DFT results

Task: estimate the r2SCAN+rVV10 result for KCrP (space group P4/nmm) (spin-unpolarized).
Answer: ΔH<sub>f</sub> -0.31 eV atom⁻¹

Task: estimate the DFT-r2SCAN result for MgV<sub>2</sub>B<sub>6</sub> (space group R-3m).
Answer: ΔH<sub>f</sub> -0.60 eV atom⁻¹

Task: estimate the DFT-r2SCAN result for Th<sub>3</sub>Pt<sub>4</sub> (space group R-3).
Answer: ΔH<sub>f</sub> -1.31 eV atom⁻¹

Q: What does r2SCAN+rVV10 give for BeAs<sub>2</sub>O<sub>6</sub> (space group C2/c)?
A: The ΔH<sub>f</sub> is -1.62 eV atom⁻¹.

Q: What does DFT-r2SCAN give for CsTb<sub>7</sub>Ni<sub>4</sub>Cu<sub>12</sub>Si<sub>14</sub>Sb<sub>2</sub> (space group P4/mmm)?
A: The ΔH<sub>f</sub> is -0.65 eV atom⁻¹.

Task: estimate the DFT-r2SCAN result for Y<sub>3</sub>Ir<sub>2</sub>Ge<sub>6</sub> (space group Immm).
Answer: ΔH<sub>f</sub> -0.66 eV atom⁻¹

Task: estimate the DFT-r2SCAN result for 413 MAX phase AlTi<sub>4</sub>N<sub>3</sub>.
Answer: ΔH<sub>f</sub> -1.64 eV atom⁻¹

Q: What does DFT-r2SCAN give for YPd3Pt2 (space group P6/mmm)?
A: The ΔH<sub>f</sub> is -0.60 eV atom⁻¹.

Q: What does r2SCAN+U give for GdLuFe15Si15O48 (space group P1)?
A: The ΔH<sub>f</sub> is -2.55 eV atom⁻¹.

Q: What does DFT-r2SCAN give for Ba<sub>2</sub>SrCaU<sub>4</sub>Pt<sub>8</sub> (space group Cmm2)?
A: The ΔH<sub>f</sub> is -0.86 eV atom⁻¹.

Q: What does DFT-r2SCAN give for In<sub>3</sub>Hf<sub>6</sub>N<sub>4</sub> (space group R3m)?
A: The ΔH<sub>f</sub> is -1.23 eV atom⁻¹.

Q: What does DFT-r2SCAN give for Mg<sub>9</sub>PtSi<sub>10</sub>P<sub>20</sub> (space group I-4)?
A: The ΔH<sub>f</sub> is -0.49 eV atom⁻¹.